r2SCAN+rVV10//rev-vdW-DF2 gives HCl adsorbed on Cl-precovered (5.2 nm⁻²) Si-terminated TaSi2(10-12) (simulation cell of 1.53 nm² in the surface plane) (remark: the same calculation in rev-vdW-DF2 missed its lab check on clean surfaces) an adsorption energy, with more negative values meaning stronger binding of -0.34 eV and an E_ads − E_ads(clean surface), positive if weaker of -0.10 eV.
RPBE-D3//r2SCAN+rVV10 predicts that MgCp2 adsorbed on amorphous HfO2 with 6.7 F per nm² (non-dissociative adsorption, θ = 0.84 nm⁻²) (remark: not checked against measurements; partly dissociated, with a bond stretched by over 18%; one small patch, and a learned potential made the glass; the surface is metastable, as it has a lower form; a bond of the surface opens) has an Ead (negative values indicate attraction to the surface) of -1.29 eV.
RPBE-D3//r2SCAN+rVV10 predicts that AlMe2(OiPr) adsorbed on a free monolayer of WSe2 (non-dissociative adsorption, θ = 0.66 nm⁻²) (remark: not checked against measurements; counts from the monomer, though the vapour can be largely dimers) has an Ead (negative values indicate attraction to the surface) of -0.76 eV.
RPBE//rev-vdW-DF2 predicts that Ir(hfac)(CO)2 adsorbed on Ir(111) precovered with 5.6 NH per nm² (1.61 nm² cell, hfac: hexafluoroacetylacetonate) (remark: the same calculation in rev-vdW-DF2 missed its lab check on clean surfaces; the layer rearranges into a lower form than its reference; the layer has a lower arrangement that the search missed; the search may have missed a lower arrangement of the layer) has an adsorption energy, with more negative values meaning stronger binding of -0.46 eV.
rev-vdW-DF2 predicts that TiCl4 adsorbed on the Si/Ti-terminated Ti5Si3(0001) surface (remark: this method missed its lab check; the program warned about an electronic state) has an adsorption energy, with more negative values meaning stronger binding of -2.75 eV and a formation energy E_f with respect to solid titanium and gaseous HCl and H2 of -7.55 eV.
r2SCAN+rVV10//rev-vdW-DF2 predicts that H2(ads) on Ru(0001) at a preadsorbed 1,5-COD coverage of 1.9 nm⁻² (1.59 nm² cell, cod: 1,5-cyclooctadiene) (remark: the same calculation in rev-vdW-DF2 missed its lab check on clean surfaces; an adsorbed state may be short-lived; only a state on top of the layer, and a chemisorbed one may have been missed) has an adsorption energy, with more negative values meaning stronger binding of 0.01 eV.
rev-vdW-DF2 predicts that Ni(CO)4 adsorbed on Si-terminated NiSi2(111) precovered with 5.2 CO per nm² (1.15 nm² cell) (remark: this method missed its lab check on clean surfaces) has an adsorption energy, with more negative values meaning stronger binding of -0.50 eV and an E_ads − E_ads(clean surface), positive if weaker of -0.12 eV.
RPBE-D3//r2SCAN+rVV10 gives PH3 adsorbed on clean zinc-blende ZnS(110) (non-dissociative adsorption, θ = 0.82 nm⁻²) (remark: the same calculation in r2SCAN+rVV10 missed its lab check) an Ead (negative values indicate attraction to the surface) of -0.66 eV.
optB88-vdW//rev-vdW-DF2 gives chd adsorbed on Rh(111) precovered with 3.0 PF3 per nm² (1.01 nm² cell, chd: 1,3-cyclohexadiene) (remark: the same calculation in rev-vdW-DF2 missed its lab check on clean surfaces) an adsorption energy, with more negative values meaning stronger binding of -2.27 eV and an E_ads − E_ads(clean surface), positive if weaker of 0.04 eV.
rev-vdW-DF2 predicts that H2O on Cl-precovered Mo(110) (8.9 Cl/nm²) (simulation cell of 1.12 nm² in the surface plane) (remark: this method missed its lab check on clean surfaces) has an adsorption energy, with more negative values meaning stronger binding of -0.16 eV.
r2SCAN+rVV10//rev-vdW-DF2 predicts that iodine adatom on Al-terminated Al3Ta(110) bearing 17.2 preadsorbed Al atoms per square nanometre (simulation cell of 1.4 nm² in the surface plane) (remark: the same calculation in rev-vdW-DF2 missed its lab check on clean surfaces) has an adsorption energy, with more negative values meaning stronger binding of -2.80 eV and an E_ads − E_ads(clean surface), positive if weaker of 0.11 eV.
HSE06-D3//r2SCAN+rVV10 predicts that CH4 adsorbate on 4H-SiC(000-1) with a complete C–H termination layer (non-dissociative adsorption, θ = 1.02 nm⁻²) (remark: not checked against measurements) has an Ead (negative values indicate attraction to the surface) of -0.15 eV.